Simulation summary

r²SCAN+U gives monoclinic CaFe2AmO6 (calcium iron americium oxide) [P21] a Fe 3d orbital occupancy per atom of 5.7, a centroid of the occupied Fe 3d PDOS (E_VBM = 0) of -5.58 eV, an Am 6d orbital occupancy per atom of 1.3, a centroid of the occupied Am 6d PDOS (E_VBM = 0) of -3.62 eV, an Am 5f orbital occupancy per atom of 5.9 and a centroid of the occupied Am 5f PDOS (E_VBM = 0) of -1.09 eV.

DFT (r2SCAN) gives orthorhombic LaMgInSn intermetallic [Pmmm] a minimum lanthanum–tin bond distance d_min of 3.31 Å and a minimum magnesium–indium bond distance d_min of 3.31 Å.